Simulation summary

DFT (PBE) run on TiNbVN3 in Imm2 finished: DOS within ~0.2 eV of EF = 0.552 states/eV per atom, spin polarisation of the electronic states near the Fermi level = 14.44 %, largest on-site spin moment = 0.757 μ_B
r2SCAN meta-GGA run on ZrTiN₂ (zirconium titanium nitride) in P2/m, +2.4% uniaxial strain along [001], other dimensions held finished: DOS within ~0.4 eV of EF = 0.391 states/eV per atom, strain energy Es = 8.997 meV atom⁻¹, uniaxial normal stress (compression negative) = 10.91 GPa
r2SCAN meta-GGA run on Hf₂WSiC₄ in P3m1, at 6 GPa finished: volumetric strain = -2.977 %
DFT (PBEsol) run on Na₂TiMoO₆ (sodium titanium molybdenum oxide) in R3 finished: cell length a = 5.393 Å, c = 13.40 Å, density = 4.216 g/cc, mean nearest-neighbour distance = 1.938 Å, minimum distance from Na to its nearest neighbors = 2.397 Å, distance from Na to its farthest first-shell neighbor = 2.538 Å
rev-vdW-DF2 run on Ge₂SbGaTe₅ in P3m1, +3% biaxial strain in the (0001) plane, other dimensions held finished: mean nearest-neighbour distance = 2.968 Å, minimum distance from Te to its nearest neighbors = 2.825 Å, distance from Te to its farthest first-shell neighbor = 3.226 Å
DFT (PBEsol) run on ZnSiO₃ in Ibam, started as C2/c finished: formation enthalpy = -2.29 eV atom⁻¹; vs expt.: ZnSiO3 (phase not stated): formation enthalpy -294.6 kcal/mol (298 K)
PET-OMAD-S+D3(BJ) (machine-learned potential) run on Ga₈Te₃Se₃S₂ in Pm finished: cell volume per atom = 24.1 Å3/atom
r²SCAN+D3(BJ) run on RuO4 in C2/c, +1.5% biaxial strain in the (100) plane finished: cell volume per atom = 14.9 Å3/atom